First-principles data

| Compound | Symmetry | Case | Method | Remark | Result | lab value |
|---|---|---|---|---|---|---|
| orthorhombic MoUSi | Pnma | - | DFT-r2SCAN | - | magnetic moment per atom 0.6 μ_B/atom | - |
| monoclinic Ta7S12 | C2/m | - | r2SCAN+rVV10 | - | interlayer slip barrier per unit area 2.23 meV/Å^2; energy barrier for interlayer sliding at the more resistant gap if two exist 2.23 meV/Å^2 | - |
| hexagonal Zr3Hf | P6_3/mmc | (11-21)-oriented surface | DFT-r2SCAN | - | specific surface energy 2.0 J m⁻² | - |
| cubic Laves phase Ni2Ca | - | - | DFT-r2SCAN | the magnetic order is undecided | largest site-resolved magnetic moment 0.25 Bohr magnetons; μ_0M_s 0.10 T; modulus of the electron spin polarization P(EF) 16 %; energetic preference for ferromagnetism over the lowest-lying alternative ordering 3 meV per magnetic atom | - |
| monoclinic CdAg2SiTeSe3 | Cm | - | DFT-HSE06 | - | Heyd–Scuseria–Ernzerhof (HSE06) bulk modulus B 47 GPa; modulus of rigidity from HSE06 16 GPa; Young's modulus E from the HSE06 hybrid functional 43 GPa | - |
| tetragonal NbSmSi | P4/nmm | - | DFT-r2SCAN | - | modulus of rigidity 50 GPa; elastic modulus (E) 128 GPa | - |
| monoclinic Hf3Ca2O8 | C2/m | - | DFT-HSE06 | - | computed VBM–CBM gap 5.8 eV | - |
| portlandite CaO2H2 | - | (0001)-oriented surface | r2SCAN+rVV10 | - | specific surface energy 0.2 J m⁻² | CaO2H2 (P-3m1): mean surface energy = 1.18 J/m² (heat of solution) |
| tetragonal BeCd4Te5 | I-4 | - | G0W0 with spin-orbit coupling | - | computed VBM–CBM gap 1.9 eV | - |
| PdSe | P42/m | (100) surface | r2SCAN+rVV10 | - | specific surface energy 1.1 J m⁻² | - |
| orthorhombic In2IrEu | Cmcm | - | DFT-r2SCAN | - | formation energy per atom -0.6 eV atom⁻¹ | - |
| monoclinic RhIn7Ag8Te8Se8 | C2 | - | r2SCAN+rVV10 | - | average volume per atom 29 A^3/atom | - |
| tetragonal Zr8C4O | P-4m2 | Br_i | DFT-r2SCAN | - | binding energy of a single interstitial Br atom -0.20 eV; partial atomic volume of a single added Br atom 14.7 Å^3; net cell magnetic moment change ΔM for one added Br atom 0.00 Bohr magnetons | - |
| 2H-NbS2 | P6_3/mmc | - | DFT-HSE06 | - | computed direct gap Eg^dir 0.63 eV | - |
| Sc3Ni2 | P4/mbm | (210) surface, no spin | DFT-r2SCAN | - | specific surface energy 1.4 J m⁻² | - |
| trigonal LiGeSbSe3 | P3m1 | - | r2SCAN+rVV10 | - | modulus of rigidity 25 GPa; elastic modulus (E) 64 GPa | - |